Calculated properties

Within HSE06 ΔSCF on r²SCAN+rVV10 geometries, a C atom (in a molecule with no bond to the surface; bonded to 3 H and Si; one of 3 alike) of intact adsorbed SiMe3(OMe) on a-SiO2 functionalized with OH at 4.1 groups/nm² (adsorption density 0.69 nm⁻²) (remark: not checked against measurements; one small patch, and a learned potential made the glass; the surface is metastable, as it has a lower form) is found to have a core-level C 1s binding-energy shift (relative to C bonded to 3 H and Si in gaseous SiMe3(OMe)) of -0.42 eV.
Within r2SCAN meta-GGA, an O vacancy in amorphous InGaZnO4 of low density (4.75 g/cm³) (168-atom sample no. 5, Fermi level at the conduction band minimum, against ½O2) (remark: a learned potential made the glass; not checked against measurements) is found to have a formation energy at the most stable site (charge +2) of 2.88 eV and a formation energy at the most stable site (charge 0) of 2.74 eV.
Within rev-vdW-DF2, the reaction CH2CCH2* → CH2C* + CH2* on Si-terminated IrSi(011) (axes b < a < c) (remark: not checked against measurements) is found to have a reaction energy (each species adsorbed separately) of 0.40 eV.
Within CCSD(T)//PBE0-D3(BJ), the gas-phase reaction HfEt2 → HfEt + Et (remark: not checked against measurements) is found to have a bond dissociation enthalpy at 298 K of 279.6 kJ/mol.
the reaction Ru(CH2CHCH2)2(cod)* + H* → Ru(CH2CHCH2)(cod)* + CH3CHCH2* on Ru(0001) (cod: 1,5-cyclooctadiene) was studied in harmonic transition-state theory on rev-vdW-DF2 (remark: this method missed its lab check on barriers), where its log10 of the forward rate constant in s⁻¹ (200 °C, per site at unit coverages) equals 1.2, its log10 of the forward rate constant in s⁻¹ (300 °C, per site at unit coverages) equals 3.4, its log10 of the forward rate constant in s⁻¹ (400 °C, per site at unit coverages) equals 5.0 and its log10 of the backward rate constant in s⁻¹ (300 °C, per site at unit coverages) equals -15.7.
Within r²SCAN+rVV10, a Pca2_1 HfO2 (001) slab in vacuum (6 cation layers) (polar axis c, each side gains 1 NH3 for every 26 Å² cell, face names follow the film's polarization when cut) (remark: not checked against measurements; the film left that phase as it relaxed, and what it became depends on the search) is found to have a mean cation Bader charge in cation layer 1 (counted from the polarization's positive face) of 2.57 e, a mean cation Bader charge in cation layer 2 (counted from the polarization's positive face) of 2.64 e, a mean cation Bader charge in cation layer 3 (counted from the polarization's positive face) of 2.64 e, a mean cation Bader charge in cation layer 4 (counted from the polarization's positive face) of 2.64 e, a mean cation Bader charge in cation layer 5 (counted from the polarization's positive face) of 2.64 e and a mean cation Bader charge in cation layer 6 (counted from the polarization's positive face) of 2.57 e.
SrTiO3 (perovskite, 4 f.u. cell, 3 Ba in place of Sr) (lowest arrangement found, (001) film at -2% biaxial strain, space group P4mm, pseudocubic axes a ≤ b) was studied in r²SCAN+rVV10 (remark: this method missed its lab check; for one orientation of the dopants; the cell is polar, so this may be a frozen ferroelectric's response; r2SCAN+rVV10 missed a lab check of how strain shifts anatase's soft mode; omits the quantum motion that keeps real SrTiO3 non-polar), where its soft-mode frequency along a equals 118 cm-1, its soft-mode frequency along b equals 118 cm-1, its soft-mode frequency along c equals 173 cm-1, its soft-mode share of the ionic permittivity along a equals 0.21, its soft-mode share of the ionic permittivity along b equals 0.21 and its soft-mode share of the ionic permittivity along c equals 0.34.
Within LAK on r²SCAN geometries, a Zn atom (bonded to 4 O; 3.61 Å from the defect) at an O vacancy (charge +2; the missing O was bonded to 4 Zn; nearest metals Zn at 1.9 Å, Zn at 2.4 Å, Zn at 2.7 Å, Zn at 2.8 Å and Ga at 3.1 Å) in Ga-Zn-O in the amorphous phase (Ga:Zn at. ratio 1:5) (remark: such values missed their lab check; a learned potential made the glass; includes a lasting rearrangement of the glass) is found to have a quadrupole coupling C_Q of ⁶⁷Zn of -19.7 MHz.